First-principles data

formula & case & theory & remark & result \\
\hline
the gas-phase dissociation ZnMe(OPh) → Zn(OPh) + CH3 & - & PBE0-D3(BJ)//ωB97X-D3(BJ) & not checked against measurements & bond dissociation energy at 0 K 3.15 eV \\
two-step thermal ALD of Mo on Mo(321) (first CpMo(CO)2(NO), then O$_{3}$) & doses: 10 Pa for 2 s then 100 Pa for 10 s, with 5 s purges & a mean-field microkinetic model on optB88-vdW//rev-vdW-DF2 (worse than guessing on published processes) & this model missed its lab check; every site acts as a step edge in the model; the model has no sink for the precursor's carbon, so any that stays limits growth; no sign that the precursor is stable; saturation is unsure, as dense layers rebuild the surface & highest temperature of the ALD window (scanned from 50 to 400 °C) 400 °C \\
amorphous indium gallium zinc oxide with an atomic ratio of In:Ga:Zn = 4:2:3 & O atom (bonded to 2 In and 2 Zn; 3.82 Å from the defect) at interstitial H (charge +1; as a hydroxyl; nearest metals Zn at 2.4 Å, In at 2.5 Å, Zn at 2.5 Å, In at 2.6 Å and In at 2.6 Å) & DFT (r2SCAN) & such values missed their lab check; a learned potential made the glass & quadrupole coupling C_Q of ¹⁷O 2.31 MHz; field-gradient asymmetry η 0.52 \\
bare W(110) & inhibitor layer of trimethylamine (bound by NMe3 → C3H8N* + ½ H2), 1.48 nm² cell & rev-vdW-DF2//r2SCAN+rVV10 & r2SCAN+rVV10 missed its lab check on layers' densities and losses; its electronic state is in doubt & reaction energy per added molecule (from 1.3 to 2 per nm²) -0.94 eV; reaction energy per added molecule (from 2 to 2.7 per nm²) -1.02 eV; reaction energy per added molecule (from 2.7 to 3.4 per nm²) -0.17 eV; reaction energy per added molecule (from 3.4 to 4 per nm²) 0.12 eV \\
gas-phase dissociative electron attachment e⁻ + Nb(OEt)4 → Nb(OEt)3 + OEt⁻ & - & PBE0-D3(BJ)//ωB97X-D3(BJ) & not checked against measurements & thermochemical threshold energy at 0 K 2.38 eV \\
atomic F adsorbed on amorphous SiO2 with 4.1 F per nm² & coverage of 0.69 × 10¹⁴ cm⁻² & r2SCAN+rVV10 & one small patch, and a learned potential made the glass; the surface is metastable, as it has a lower form; a bond of the surface opens & deformation energy of the surface 5.89 eV; interaction energy of the deformed adsorbate and surface -7.60 eV; nonlocal dispersion term of the adsorption energy 0.00 eV; zero-point energy change on adsorption 0.07 eV; highest harmonic wavenumber of the adsorbate 973 cm-1 \\
hydroxylated monoclinic HfO2(-111), with 2.3 terminal OH and 2.3 bridging OH per nm² & C atom (bonded to 3 H and C) of intact adsorbed BuSH, coverage 0.76 per nm² & r2SCAN on r2SCAN+rVV10 geometries & - & Bader charge of C (ground state) 0.03 e; Bader charge of C (with the core hole, counting its charge) -1.11 e; adsorbate's gain of Bader electrons with the core hole (which overstates the charge transfer) 0.07 \\
O loss from RuO(acac)* to give Ru(acac)* and O* on Ru(10$\bar{1}$1) & acac: acetylacetonate & optB88-vdW//rev-vdW-DF2 & the same calculation in rev-vdW-DF2 missed its lab check & activation barrier from the adsorbed reactant 0.38 eV \\
amorphous indium gallium zinc oxide with an atomic ratio of In:Ga:Zn = 4:1:1 & In atom (bonded to 6 O at 2.12 to 2.31 Å), defect-free, melt-quenched sample 2 & r2SCAN with semicore states & such values missed their lab check, which had only other elements; a learned potential made the glass & quadrupole coupling C_Q of ¹¹⁵In -205 MHz \\
the reaction AlH3(N(CH3)3)* → AlH3* + N(CH3)3* on Al-terminated θ-CuAl2(001) precovered with 2.2 acac per nm² & 1.83 nm² cell, acac: acetylacetonate & optB88-vdW//rev-vdW-DF2 & the same calculation in rev-vdW-DF2 missed its lab check on clean surfaces' barriers; the surface itself rearranges; the layer rearranges into a higher form than its reference, and a lower one may exist; the layer has a lower arrangement that the search missed; only an estimate, as no saddle converged & activation barrier from the adsorbed reactant 1.07 eV \\
dissociation of SnCl$_{3}$Br into SnCl$_{3}$ and Br in the gas phase & - & CCSD(T)//ωB97X-D3(BJ) & not checked against measurements & bond dissociation energy at 0 K 3.05 eV \\
an S vacancy with added 2 F near the interface of amorphous SiO2 on monolayer MoS2 & 1.5 Å into the monolayer MoS2 from interface 1 & HSE06+D3(BJ) & one site in one model; includes a wider rearrangement of the stack; a broken-symmetry spin state; the defect moves or rebonds away from this site; not checked against measurements & binding energy (positive if bound) relative to 2 free F atoms (charge -1 before and after) 7.53 eV; binding energy (positive if bound) relative to 2 free F atoms (Fermi level at the CBM of monolayer MoS2) 7.53 eV \\
beta-Si$_{3}$N$_{4}$ & O-O pair (O$_{N}$–O$_{i}$), charge 0, spin 1/2, on the N site with 3 Si at a mean 1.73 Å, about Cs symmetry, nucleus: O with 2 Si at 1.65 Å, part of the defect, 4.56 Å from the atom with the most spin & hybrid DFT (HSE06) & - & principal ¹⁷O hyperfine value (smallest in size) 0.06 MHz; principal ¹⁷O hyperfine value (middle in size) 0.12 MHz; principal ¹⁷O hyperfine value (largest in size) -0.27 MHz; core-polarization part of the isotropic ¹⁷O hyperfine coupling 0.02 MHz \\
NiAl(110) surface carrying 8.7 adsorbed oxygen atoms per nm², with no adsorbates beforehand & 0.92 nm² slab cell & r2SCAN+rVV10 & a rebuilt layer, which a real surface needn't reach; r2SCAN+rVV10's magnetism here may be an artefact & mean Bader charge before the modification (lifted surface Al bonded to 3 O of the added atoms) 1.76 e; mean Bader charge after the modification (lifted surface Al bonded to 3 O of the added atoms) 2.46 e; mean length of the intact back bonds to Ni before the modification (lifted surface Al bonded to 3 O of the added atoms) 2.482 Å; mean length of the intact back bonds to Ni after the modification (lifted surface Al bonded to 3 O of the added atoms) 2.589 Å \\
amorphous indium gallium zinc oxide with an atomic ratio of In:Ga:Zn = 1:2:1 & In atom (neighbours O at 2.14, 2.15, 2.26 and 2.26 Å; H at 2.23 Å; nearest metal Zn at 3.02 Å; 1.71 Å from the defect) with the most spin in its sphere at an O vacancy holding one H (charge 0; as H on metal; the missing O was bonded to 2 In, 1 Ga and 1 Zn; nearest metals In at 1.7 Å, Zn at 1.9 Å, Ga at 2.5 Å, In at 2.7 Å and Zn at 3.9 Å) & HSE06 on r2SCAN geometries & not checked against measurements; a learned potential made the glass; this method's Ga and In couplings were 30 to 70% too small in two measured radicals; the isotropic part lacks core polarization; this form is never the stable one in HSE06 & isotropic ¹¹⁵In hyperfine coupling 3245 MHz; principal ¹¹⁵In hyperfine value (smallest in size) 3174 MHz; principal ¹¹⁵In hyperfine value (middle in size) 3178 MHz; principal ¹¹⁵In hyperfine value (largest in size) 3383 MHz \\
4-layer stack of WSi2N4 in AbBcBbA BcCaCcB AbBcBbA BcCaCcB stacking & stacking sequence read from the bottom up, capital letters denote anions & r2SCAN+rVV10 & not checked against measurements & share of the conduction band minimum on layer 1 from the bottom 0.00 %; share of the conduction band minimum on layer 2 from the bottom 100 %; share of the conduction band minimum on layer 3 from the bottom 0.00 %; share of the conduction band minimum on layer 4 from the bottom 0.00 % \\
cubic AlSb & Cu atom occupying an Al lattice site, 1×10²⁰ cm⁻³ of defects in the -2 charge state, neglecting phonon-carrier scattering & HSE06 (partly with r2SCAN force constants) + T-matrix and Boltzmann transport & the same calculation in r2SCAN missed its lab check on dopants that give free carriers; the defect's scattering is probably a little low & lattice thermal conductivity at 300 K (free paths limited by boundaries to 20 nm) 4.83 W/(m K); lattice thermal conductivity at 300 K (free paths limited by boundaries to 100 nm) 11.1 W/(m K); lattice thermal conductivity at 300 K (free paths limited by boundaries to 1000 nm) 22.8 W/(m K) \\
In-Ga-O in the amorphous phase (In:Ga at. ratio 1:1) & In atom (bonded to 6 O; 3.99 Å from the defect) at interstitial H (charge -1; as H on metal; nearest metals Ga at 1.6 Å, Ga at 2.5 Å, Ga at 2.5 Å, In at 2.9 Å and Ga at 3.2 Å) & HSE06 on r2SCAN geometries & such values missed their lab check, which had only other elements; a learned potential made the glass; usually not the lowest form at this charge & quadrupole coupling C_Q of ¹¹⁵In 221 MHz \\
MoO(HCl)(NH2)Cl2 adsorbed on Mo/N-terminated β-Mo2N(001) & - & rev-vdW-DF2 & this method missed its lab check & formation energy (against Mo(s), HCl(g), NH3(g), H2O(g) and H2(g)) -6.20 eV \\
isolated K⁰–Rb⁰ atom pair & lowest electronic state found, classical scattering, repulsive part of the potential, vs. center-of-mass energy & scalar-relativistic MP2 & not checked against measurements & momentum-transfer cross section (at 100 eV) 4.62 Å²; momentum-transfer cross section (at 300 eV) 2.59 Å²; momentum-transfer cross section (at 1000 eV) 1.22 Å² \\
m-Hf$_{0.5}$Zr$_{0.5}$O$_{2}$ (110) slab in vacuum (P21/c, 8 cation layers) & ordering: alternating Hf/Zr planes, surface substitution: O → 2 F, substitutions per face per cell: 2, cell area: 38 Å² & r2SCAN+rVV10 & not checked against measurements & spacing between cation layers 1 and 2 (counted from the face with the higher vacuum level) 1.568 Å; spacing between cation layers 2 and 3 (counted from the face with the higher vacuum level) 2.065 Å; spacing between cation layers 3 and 4 (counted from the face with the higher vacuum level) 1.545 Å; spacing between cation layers 4 and 5 (counted from the face with the higher vacuum level) 2.089 Å; spacing between cation layers 5 and 6 (counted from the face with the higher vacuum level) 1.543 Å; spacing between cation layers 6 and 7 (counted from the face with the higher vacuum level) 2.065 Å \\
an extra La atom in amorphous Ti37Al27C36 & relaxed from the largest voids, mean over sites & RPBE on r2SCAN geometries & not checked against measurements; a learned potential made the glass & solution energy (against bulk La) 0.39 eV \\
gas-phase reaction SiH3I → SiHI + H2 & - & PBE0-D3(BJ) & - & magnitude of the transition state's imaginary frequency 1206 cm-1; shortest Si-H distance in the transition state (breaking bond) 1.516 Å; longest Si-H distance in the transition state (breaking bond) 1.646 Å; H-H distance in the transition state (forming bond) 1.205 Å \\
noncentrosymmetric orthorhombic Pca2₁ polymorph of Hf$_{0.5}$Zr$_{0.5}$O$_{2}$ & film constrained in plane to the (111) net of the polar phase, biaxially strained by -3%, own lowest-energy orientation, alloy modeled by one Hf$_{16}$Zr$_{16}$O$_{64}$ SQS & DFT (r2SCAN) & not checked against measurements & shortest edge of the pseudocubic cell 5.010 Å; middle edge of the pseudocubic cell 5.026 Å; longest edge of the pseudocubic cell 5.193 Å \\